{"compound": "Ta2CsO5F", "space_group": "P41212, no. 92", "method": "r²SCAN, with faces that a learned potential relaxed and DFT didn't", "E_f (5 nm NP, from slabs relaxed by MLIP, not DFT) [eV per atom]": -3.020}
{"compound": "ordered MgSn0.5Si0.5As2", "space_group": "I-4, no. 82", "method": "HSE06", "calculated energy gap [eV]": 1.90}
{"compound": "InCdAsTe", "space_group": "Pmn21, no. 31", "method": "r2SCAN", "mean atomic volume [Å^3/atom]": 31.6}
{"compound": "ThCr4Ac11N20", "space_group": "P4, no. 75", "method": "r2SCAN", "D_calc [g/cc]": 9.15, "decomposition energy (negative if stable) [meV/atom]": 32, "cohesive energy (E_coh) [eV per atom]": 5.61, "density of states at the Fermi level [per eV per atom]": 0.16}
{"compound": "PbAs2O6", "space_group": "P21/m, no. 11", "method": "HSE06 with spin-orbit coupling where it matters, at 300 K", "electron density-of-states effective mass (HSE06) [m₀]": 0.78}
{"compound": "Pt4Ni3CoMn", "space_group": "Cm, no. 8", "system": "(13-1)-oriented surface", "method": "r2SCAN", "E_surf [J m-2]": 1.67}
{"compound": "AlLa2P3", "space_group": "Pnma, no. 62", "method": "HSE06", "calculated min. direct gap [eV]": 0.21, "calculated Eg (with SOC) [eV]": 0.21}
{"compound": "Hg2AgBa2CsTe2Se2F2", "space_group": "Cm, no. 8", "method": "r²SCAN+rVV10", "magnetization M [μB/atom]": 0.00}